DFT results

Within r²SCAN+rVV10, the reaction SiH4(g) + Cl* → H* + SiH3Cl(g) (exchange with a surface group; the two bonds swap partners) at a surface Si atom on Cl/Si(001)-(2×1) with ε∥ = +3.0% (in-plane supercell area 2.51 nm²) (remark: not checked against measurements) is found to have an adsorption energy before reaction (negative if bound) of -0.12 eV, a reaction energy (from the separated reactants to the separated products) of 0.00 eV, a reaction energy (from the separated reactants to the adsorbed products, before desorption) of -0.09 eV and a desorption energy of the gaseous product of 0.09 eV.
Pyrrole adsorbed on a-Al2O3 with an OH site density of 7.2 sites/nm² (in-plane cell area 1.11 nm²) was studied in transition-state theory on ωB97M-V//r²SCAN+rVV10 (remark: not checked against measurements; includes a surface proton's move; one patch of a glass that a learned potential made; the slab has a lower form), where its Arrhenius activation energy of molecular desorption (250 °C) equals 0.89 eV, its log10 of the rate constant of molecular desorption in s⁻¹ (150 °C) equals 6.0, its log10 of the rate constant of molecular desorption in s⁻¹ (250 °C) equals 8.0, its log10 of the rate constant of molecular desorption in s⁻¹ (350 °C) equals 9.4 and its log10 of the rate constant of molecular desorption in s⁻¹ (450 °C) equals 10.3.
Within DFT (LDA), La-doped zinc-blende Ga0.75Sc0.25N (2.08% of cations replaced) (fully relaxed Ga35Sc12LaN48 supercell, one special quasi-random structure) (remark: not checked against measurements) is found to have a lattice constant a of 4.565 Å.
the second transition state in the aqueous cleavage of the Si-H bond of Si(OH)3-H by water (3 further explicit waters, in pure water, associative path; at this point: Si-H breaks and H transfer) was studied in ωB97M-V/SMD//B3LYP-D4, where its Si-H Wiberg bond order (bond to the leaving group) equals 0.35, its intrinsic atomic orbital charge on the central Si equals 1.81 e and its intrinsic atomic orbital charge on the leaving H equals -0.27 e.
A vacant O site in polar orthorhombic HfO2 in Pca21 (charge +1, spin 1/2, on the O site with 3 Hf at a mean 2.10 Å, about C1 symmetry, nucleus: Hf with 6 O at 2.10 to 2.20 Å, with the most spin) was studied in PBEsol on HSE06 geometries (remark: hardly checked against measurements for such a metal; the electron may be partly the host's own; the orbital term is left out, and may be large; the isotropic part lacks core polarization), where its isotropic ¹⁷⁷Hf hyperfine coupling a equals 195 MHz and its axial ¹⁷⁷Hf hyperfine coupling b (A∥ = a + 2b) equals 13.4 MHz.
cyclo[CCCH2CHCCHCHCH2]* + O* → cyclo[CCCH2CHCCCHCH2]* + OH* on Rh(211) was studied in RPBE//rev-vdW-DF2 (remark: not checked against measurements), where its reaction energy (each species adsorbed separately) equals -0.45 eV.
Within r²SCAN ΔSCF on r²SCAN+rVV10 geometries, a surface W atom (bonded to 10 W, and to N of the adsorbate; 0.1 Å above the adsorbate-free surface's top heavy atom; one of 2 alike) beside intact adsorbed N2 on bare W(110) (coverage 0.88 per nm²) (remark: its lab check passed, but had no case like this) is found to have a core-level W 4f7/2 binding energy (from the Fermi level, calibrated to one measured line) of 31.48 eV, a core-level W 4f7/2 binding-energy shift (relative to the substrate's own line) of 0.09 eV, an initial-state part of the W 4f7/2 shift (relative to the substrate's own line) of 0.22 eV and a final-state (screening) part of the W 4f7/2 shift (relative to the substrate's own line) of -0.13 eV.
Within transition-state theory on HSE06-D3(BJ)//r²SCAN+rVV10, the reaction O-H* + MoO2Br2 → O-MoO2Br* + HBr on hydroxylated monoclinic ZrO2(-111), with 4.5 bridging OH per nm² (1.33 nm² cell, gas at 10 Pa) (remark: r2SCAN+rVV10 missed its lab check on sticking probabilities; includes a rearrangement of the surface; the adsorbed molecule has a nearly broken bond; with estimated vibrations) is found to have a Arrhenius activation energy of the reaction from the adsorbed state (250 °C) of 0.57 eV and a log10 of the rate constant of the reaction from the adsorbed state in s⁻¹ (250 °C) of 6.3.
Within rev-vdW-DF2//r²SCAN+rVV10, the reaction Sn* + 4 F* + 3 HCl(g) → Sn vacancy + SnFCl3(g) + 3 HF(g) at a top Sn atom (originally bonded to 6 F) on (001) surface of SnF4 (1.65 nm² slab cell) (remark: r2SCAN+rVV10 missed its lab check on which materials etch) is found to have an overall reaction energy per atom removed of 2.13 eV.
gaseous Pt(acac)I (acac: acetylacetonate) was studied in ωB97X-D3(BJ), where its dipole moment equals 4.92 D.
Within RPBE + Boltzmann transport with electron-phonon scattering, B2 TiRu in Pm-3m (remark: the same calculation in r2SCAN missed its lab check) is found to have a phonon-limited resistivity at 295 K of 5.78 μΩ cm and an electron mean free path at 295 K, as ρλ over the phonon-limited resistivity of 28.2 nm.
An In atom (bonded to 5 O at 2.04 to 2.42 Å) in low-density a-InGaZnO4 model with ρ = 5.24 g·cm⁻³ (non-defective cell, melt-quench realization 1) was studied in DFT-r2SCAN (remark: such values missed their lab check, which had only other elements; a learned potential made the glass), where its quadrupole coupling C_Q of ¹¹⁵In equals 213 MHz and its field-gradient asymmetry η equals 0.20.
Within HSE06-D3(BJ)//r²SCAN+rVV10, the reaction Ga(CH3)* + 2 F* → GaF2(CH3)(g) at the added Ga atom (originally bonded to 6 F) on GaF3(01-12) with a single GaF3 unit added (2.01 nm² slab cell) (remark: not checked against measurements) is found to have a desorption energy of the etch product of 2.54 eV.
An O atom (bonded to 1 Si at 1.66 Å and 2 Hf at 2.16 to 2.35 Å; 3.1 Å from the defect's centre; 0.4 Å into the monoclinic HfO2 from the interface) at an O vacancy (charge +2; 1.8 Å into the monoclinic HfO2 from the interface) in a stack of m-HfO2(001) on a-SiO2 was studied in HSE06 ΔSCF (remark: atoms' shifts narrowly missed their lab check; one small model of the interface; atoms move off their sites), where its core-level O 1s binding-energy shift (relative to the same atom without the defect) equals 0.52 eV.
Within PBE0-D3(BJ), the gas-phase reaction Sc(N(CH3)2)3 → Sc(CH3NCH2)(N(CH3)2) + HN(CH3)2 (remark: the same calculation in ωB97M-V missed its lab check on main-group barriers; the saddle lies below the separated products) is found to have an activation enthalpy at 298 K (one step) of 143.9 kJ/mol and an activation entropy at 298 K and 1 bar (one step) of 3 J/(mol K).
a 180° ferroelectric domain wall lying in the (11-20) plane of wurtzite BN (armchair IDB, ε11 = ε22 = -4% (3 = polar axis)) was studied in HSE06 on r²SCAN+rVV10 geometries (remark: not checked against measurements; small changes of the gap are unreliable), where its computed band gap (of a single domain, on the supercell's k-mesh) equals 6.07 eV, its computed band gap (with the walls, on the supercell's k-mesh) equals 6.08 eV, its valence band edge relative to a single domain's equals -0.03 eV and its conduction band edge relative to a single domain's equals -0.03 eV.
An Al atom (in C6H20AlN3; bonded to 3 N, and to O of the surface) of reacted Al(NMe2)3 (turned into C6H20AlN3 (with H2 from the slab, on O)) on SiO2 (amorphous, 4.1 surface OH per nm²) (coverage 0.69 × 10¹⁴ cm⁻²) was studied in PBEsol ΔSCF on r²SCAN+rVV10 geometries (remark: its lab check passed, but had no case like this; one small patch, and a learned potential made the glass; the surface is metastable, as it has a lower form; its calibration, in a metal, may not carry over; other products may be lower), where its core-level Al 2p3/2 binding energy (from the vacuum level of the adsorbate-free surface, calibrated to one measured line) equals 79.70 eV.
CH3CHNCH3(ads) on Cu(111) was studied in rev-vdW-DF2, where its zero-point energy change on adsorption equals 0.03 eV, its net Bader charge on the adsorbate equals 0.03 e, its work function change on adsorption (one adsorbate per 0.9 nm²) equals -1.36 eV and its highest harmonic wavenumber of the adsorbate equals 3018 cm-1.
The etch step (*N)2(*NH)Si(NH2) + HF(g) + HF(g) → (*N)2(*NH)SiF + HF(g) + NH3(g) (HF replacing NH2, with a second HF as the proton's relay) on β-phase Si3N4(0001) with mixed surface termination, 6.0 NH2 plus 6.0 NH per nm² (1.50 nm² slab cell) was studied in RPBE//r²SCAN+rVV10 (remark: not checked against measurements), where its reaction energy (from the separated reactants to the separated products) equals -1.14 eV, its reaction energy (from the separated reactants to the adsorbed products, before desorption) equals -1.37 eV and its desorption energy of both gaseous products equals 0.22 eV.
CHCH2OH adsorbed on Ir(111) was studied in optB88-vdW//rev-vdW-DF2 (remark: the same calculation in rev-vdW-DF2 missed its lab check), where its formation energy (against CH4(g), H2O(g) and H2(g)) equals 1.56 eV.
one Fe adatom on free-standing monolayer 1H-MoS2 with one Mo replaced by Nb (adsorbed state, 81-atom supercell of the sheet) was studied in r²SCAN+rVV10, where its highest filled level relative to the vacuum (on the atom's side) equals -5.18 eV and its lowest empty level relative to the vacuum (on the atom's side) equals -4.08 eV.
a N2 surface species on C54-TiSi2(131) with Si and Ti in the outermost layer (axis lengths a < b < c) was studied in r²SCAN+rVV10//rev-vdW-DF2 (remark: the same calculation in rev-vdW-DF2 missed its lab check on binding energies), where its harmonic free energy of adsorption at 10 Pa (200 °C) equals 0.39 eV, its harmonic free energy of adsorption at 10 Pa (300 °C) equals 0.63 eV and its harmonic free energy of adsorption at 10 Pa (400 °C) equals 0.87 eV.
A C atom (in C2H5; bonded to 3 H and C, and to Ru of the surface; one of 2 alike) of reacted GaEt3 (split into C2H5Ga (on Al and Ru) and 2 × C2H5 (on Ru)) on clean (110) surface of RuAl (coverage 1.00 × 10¹⁴ cm⁻²) was studied in PBEsol ΔSCF on r²SCAN+rVV10 geometries (remark: its lab check passed, but had no case like this; other products may be lower), where its core-level C 1s binding energy (from the Fermi level, calibrated to one measured line) equals 285.27 eV.
the gas-phase reaction Mo(PF3)6 → Mo(PF3)5 + PF3 was studied in PBE0-D3(BJ) (remark: the same calculation in ωB97M-V missed its lab check), where its reaction enthalpy at 298 K equals 188.4 kJ/mol and its reaction entropy at 298 K and 1 bar equals 210 J/(mol K).